First-principles data

According to r²SCAN+rVV10, SrPdO3 in Pnma has a volume per atom of 12 Å³/atom. At the r²SCAN+rVV10 level, MgGa2Te4 in Pc shows a volume per atom of 32 Å³/atom. At the r²SCAN+D4 level, Y2TaC2 in P-3m1 shows a volume per atom of 17 Å³/atom. At the DFT (r2SCAN) level, Li12Ca2La2Te3 (10-17) in R-3m shows a surface formation energy of 0.5 J/m².